Calculated properties

r²SCAN on HSE06 geometries gives a Ti<sub>i</sub> center in Ge (at the measured lattice, charge +2, spin 1, about C3v symmetry, nucleus: Ge with 4 Ge at 2.44 to 2.57 Å and 1 Ti at 2.58 Å, 2.58 Å from the atom with the most spin, mean of 3 alike) (remark: a mean over unlike nuclei or directions) a net spin on the atom (in its Voronoi cell) of 0.009 electrons.
r²SCAN+rVV10 gives a gain peak (mostly the symmetric C-H stretch of CH3 bonded to Ge) in the infrared difference spectrum (after less before, reacting groups only, field normal to the surface, 20 cm-1 line width) of the step SiH3CH3(g) → SiH3* + CH3* (at the two atoms of one dimer (bare Ge and bare Ge)) on otherwise H-covered Si(001)-2×1 (2.4 nm² cell) (remark: not checked against measurements; the product may have lower forms) an infrared intensity gained (per cell, as that of one line of the same height) of 3.2 km/mol.
DD-PBE0 on HSE06 geometries gives the V<sub>O</sub>–V<sub>Y</sub> pair in cubic Y<sub>2</sub>O<sub>3</sub> in Ia-3 (charge 0, spin 1/2, on the Y site with 6 O at a mean 2.28 Å, about C1 symmetry, nucleus: Y with 6 O at 2.21 to 2.36 Å, 2.34 Å from the atom with the most spin) (remark: this charge is never the stable one; the isotropic part lacks core polarization) an isotropic ⁸⁹Y hyperfine coupling a of 6.25 MHz and an axial ⁸⁹Y hyperfine coupling b (A∥ = a + 2b) of 0.18 MHz.
rev-vdW-DF2 on r²SCAN+rVV10 geometries gives one Ar atom in LaAlO<sub>3</sub> in the amorphous state (at one cell's lowest site, centred 2.12 Å from the nearest atom of the undisturbed glass, closest contact Ar to O 2.85 Å) (remark: not checked against measurements; a learned potential made the glass; bonds of the glass change; counted from a lower form of the glass; a structure isn't fully relaxed) a solution energy (from the free gas, negative if bound) of 0.66 eV.
harmonic transition-state theory on rev-vdW-DF2 gives Ta(CH<sub>3</sub>)<sub>3</sub>Cl<sub>2</sub>(ads) → Ta(CH<sub>2</sub>)(CH<sub>3</sub>)<sub>2</sub>Cl<sub>2</sub>(ads) + H(ads) on Al<sub>3</sub>Ta(110) (Al termination, Cl precoverage 7.2 nm⁻²) (1.4 nm² cell) (remark: this method missed its lab check on clean surfaces' barriers; the surface itself rearranges; the layer rearranges into a lower form than its reference; the layer has a lower arrangement that the search missed; counts from the reactant's rearranged layer; may include a further rebuilding of the surface; a lower path may have been missed; may be too fast, as any rise to the separated fragments isn't counted) a log10 of the forward rate constant in s⁻¹ (200 °C) of -3.2, a log10 of the forward rate constant in s⁻¹ (300 °C) of -0.4 and a log10 of the forward rate constant in s⁻¹ (400 °C) of 1.6.
HSE06 ΔSCF on r²SCAN+rVV10 geometries gives a C atom (bonded to N and 2 C; C-N 1.37 Å, C-C 1.40 to 1.41 Å) of intact adsorbed benzotriazole on hydroxylated monoclinic ZrO2(-111), with 4.5 bridging OH per nm² (coverage 0.75 per nm²) (remark: its lab check passed, but had no case like this; at best metastable, as a reacted form is lower; a bond of the surface opens) a core-level C 1s binding energy (from the vacuum level of the adsorbate-free surface, calibrated to one measured line) of 290.64 eV.
PBE0-D3(BJ)/SMD//B3LYP-D4 with no outer waters predicts that the aqueous conversion of [Sc(C2H4NO2)2(H2O)3]⁺ (capped octahedral, singlet, ligand bound by 2 amine N and 2 carboxyl O) to [Sc(C2H4NO2)(C2H5NO2)(OH)(H2O)2]⁺ (pentagonal bipyramidal, singlet, ligand bound by 1 amine N and 3 carboxyl O, protonated at amine N) (balanced by liquid water; ligand, in any protonation state: glycinate) (remark: not checked against measurements) has a standard Gibbs energy change at 25 °C of 4.6 kJ/mol.
r²SCAN gives defect complex of N_O and H near the interface of amorphous Al<sub>2</sub>O<sub>3</sub> on amorphous InGaZnO<sub>4</sub> (2.7 Å into the amorphous Al2O3 from interface 1) (remark: one site in one model; the glass itself may hold the carrier; the passivant doesn't stay bonded at the defect; includes a wider rearrangement of the stack; an unsure charge correction; its depth differs with its charge; the same calculation in HSE06 missed its lab check) a transition level above valence band of amorphous InGaZnO4 (+6/+5) of 0.28 eV and a transition level above valence band of amorphous InGaZnO4 (+5/0) of 0.94 eV.
rev-vdW-DF2 gives TaF<sub>5</sub>* dissociation to TaF<sub>4</sub>* + F* over Si-precovered, Si-terminated TaSi<sub>2</sub>(10-12) (15.7 adatoms/nm²) (1.53 nm² cell) (remark: this method missed its lab check on clean surfaces' barriers; the surface itself rearranges; the layer rearranges into a lower form than its reference; the layer has a lower arrangement that the search missed; the layer is metastable) a reverse activation barrier from the separately adsorbed products of 0.20 eV.
r²SCAN with half a core hole predicts that an O atom (neighbours Ga at 1.85 Å (which has 4 O), Ga at 1.98 Å (5 O), In at 2.25 Å (5 O); 2.39 Å from the defect) at an O vacancy (charge +2; the missing O was bonded to 2 Ga and 1 Zn; nearest metals Zn at 2.1 Å, Ga at 2.4 Å, Zn at 2.9 Å, Ga at 2.9 Å and In at 3.1 Å) in InGaZnO<sub>4</sub> in the amorphous state (1 eV broadening, energy scale calibrated to ZnO's measured peak) (remark: such values missed their lab check; a learned potential made the glass) has an onset of the O K-edge absorption (where the cross-section reaches 0.25 Mb) of 531.86 eV, a centroid of the O K-edge absorption (over 528 to 548 eV) of 538.53 eV, a peak energy of the O K-edge absorption (1st of 3 peaks) of 533.6 eV, a peak energy of the O K-edge absorption (2nd of 3 peaks) of 538.7 eV and a peak energy of the O K-edge absorption (3rd of 3 peaks) of 542.6 eV.
r²SCAN predicts that F-doped amorphous Ga-Zn-O (one F_O, Ga:Zn = 5:1) (at an O site originally bonded to Ga at 1.85 Å, Ga at 1.86 Å, Ga at 1.96 Å) (remark: a learned potential made the glass; not checked against measurements; one site in one model; one of its charges may have a lower form; may include the glass's own relaxation; includes a lasting rearrangement of the glass) has a transition level below conduction band (+1/-1) of -0.63 eV.
rev-vdW-DF2 gives the reaction Al(CH3)3* → Al(CH3)2* + CH3* on Rh(100) (remark: this method puts whole depositions too far uphill) a reaction energy (each species adsorbed separately) of -0.20 eV.
RPBE ΔSCF on r²SCAN+rVV10 geometries predicts that a surface Si atom (bonded to 3 Co and Si, and to Cl and Mo of the adsorbate; 0.1 Å above the adsorbate-free surface's top heavy atom) beside reacted MoOCl4 (split into Cl2MoO (on Co and Si), Cl (on Si) and Cl (on Co and Si)) on clean CoSi<sub>2</sub>(111) surface with Si–Co–Si trilayer termination (coverage 0.91 per nm²) (remark: its lab check passed, but had no case like this; other products may be lower) has a core-level Si 2p3/2 binding energy (from the Fermi level, calibrated to one measured line) of 99.80 eV and a core-level Si 2p3/2 binding-energy shift (relative to the substrate's own line) of 0.31 eV.
r²SCAN with semicore states predicts that an O atom (bonded to 1 Ga and 2 Zn at 1.82 to 1.94 Å) in amorphous In-Ga-Zn-O (In:Ga:Zn = 1:1:2) (defect-free, quenched sample 7) (remark: such values missed their lab check; a learned potential made the glass) has a quadrupole coupling C_Q of ¹⁷O of 5.45 MHz.
r²SCAN+rVV10 gives an unsupported 6-cation-layer (001) slab cleaved from ferroelectric o-HfO<sub>2</sub> (Pca21) (polar axis c, 1×2 cell, with 2 × (OH⁻ added on the positive face and H⁺ added on the negative face), doped with 1 Ti for Hf per 52 Å² cell, dopants in the outermost cation layer at the polarization's negative face) (remark: not checked against measurements) a mean change on doping in the bond vectors of cation layer 1 (counted from the polarization's positive face) of 0.00 Å, a mean change on doping in the bond vectors of cation layer 2 (counted from the polarization's positive face) of 0.00 Å, a mean change on doping in the bond vectors of cation layer 3 (counted from the polarization's positive face) of 0.00 Å, a mean change on doping in the bond vectors of cation layer 4 (counted from the polarization's positive face) of 0.01 Å, a mean change on doping in the bond vectors of cation layer 5 (counted from the polarization's positive face) of 0.05 Å and a mean change on doping in the bond vectors of cation layer 6 (counted from the polarization's positive face) of 0.10 Å.
PBEsol on HSE06 geometries predicts that C on Al's site next to Zn on Al's site in α-Al2O3 in R-3c (charge +3, spin 3/2, about C3 symmetry, nucleus: Zn with 3 O at 1.88 Å, part of the defect, 5.19 Å from the atom with the most spin) (remark: a state with opposed spins is lower; the ground state is unsure; the isotropic part lacks core polarization) has an isotropic ⁶⁷Zn hyperfine coupling a of 0.15 MHz and an axial ⁶⁷Zn hyperfine coupling b (A∥ = a + 2b) of 0.02 MHz.
rev-vdW-DF2 gives OH on Al-terminated D0₂₃-ZrAl<sub>3</sub>(110) a shortest bond from adsorbate O to surface Al of 1.92 Å and a O-H bond length within the adsorbate of 0.98 Å.
HSE06 gives the B<sub>Si</sub>–H<sub>i</sub> pair in zircon-type HfSiO<sub>4</sub> (charge +1, spin 1/2, about C1 symmetry, nucleus: O with 1 B at 1.42 Å and 2 Hf at 2.15 to 2.22 Å, 2.49 Å from the atom with the most spin) a net p spin on the atom (in its PAW sphere) of 0.035 electrons.
rev-vdW-DF2 predicts that an adlayer of CH3 on Al/Cu-terminated θ-CuAl2(101) (1.41 nm² cell) (remark: not checked against measurements) has a mean adsorption energy per adsorbate (negative if bound) (0.7 per nm²) of -2.19 eV, a mean adsorption energy per adsorbate (negative if bound) (2.8 per nm²) of -2.18 eV, a mean adsorption energy per adsorbate (negative if bound) (4.3 per nm²) of -2.16 eV, a mean adsorption energy per adsorbate (negative if bound) (5.7 per nm²) of -2.08 eV and a mean adsorption energy per adsorbate (negative if bound) (7.1 per nm²) of -2.02 eV.
r²SCAN predicts that P on Al's site in wurtzite AlN in P63mc (charge -2, Cs symmetry, atom: the defect's P, with 2 N and 2 Al as neighbours) has a single-atom (Einstein) wavenumber (stiffest axis, with all other atoms held) of 399 cm-1, a single-atom (Einstein) wavenumber (middle axis, with all other atoms held) of 349 cm-1 and a single-atom (Einstein) wavenumber (softest axis, with all other atoms held) of 332 cm-1.
RPBE on r²SCAN geometries gives a Ga<sub>Ti</sub> center in TiN in Fm-3m (remark: not checked against measurements) a solution energy (against bulk Ga and bulk Ti) of 4.22 eV.
ωB97M-V//ωB97X-D3(BJ) predicts that the homogeneous gas reaction in which SiF<sub>4</sub> and AlI<sub>3</sub> swap ligands to yield SiF<sub>3</sub>I and AlFI<sub>2</sub> (remark: not checked against measurements; the saddle lies below the separated products) has an activation enthalpy at 298 K (from separated reactants, singlet path) of 37.6 kJ/mol.
DD-RSH-CAM gives a Cd<sub>B</sub> center in Al<sub>7</sub>BN<sub>8</sub> in Cm (an ordered alloy) (remark: a charge may not be stable; the carriers may be the host's own; this method missed its lab check) a transition level above valence band (-1/-3) of 5.65 eV and a transition level below conduction band (-1/-3) of 0.25 eV.
r²SCAN+rVV10 predicts that a C atom (bonded to H, 2 C and Ru; one of 2 alike) of intact adsorbed tricarbonyl(1,3-cyclohexadiene)ruthenium on clean W(110) surface (coverage 0.88 per nm²) (remark: partly dissociated, with a bond stretched by over 18%) has a bond length C-H of 1.08 Å, a shortest bond length C-C of 1.39 Å, a longest bond length C-C of 1.51 Å, a bond length C-Ru of 2.38 Å and a height above the adsorbate-free surface's top heavy atom of 3.8 Å.